r²SCAN on HSE06 geometries predicts that a Zn–Cr defect pair (Zn<sub>Si</sub>–Cr<sub>i</sub>) in Si (elemental silicon) (charge 0, spin 2, about Cs symmetry, nucleus: Cr with 1 Zn at 2.45 Å and 9 Si at 2.54 to 2.84 Å, part of the defect and with the most spin) (remark: not checked against measurements) has a nuclear quadrupole coupling e²qQ/h of ⁵³Cr of 11.1 MHz.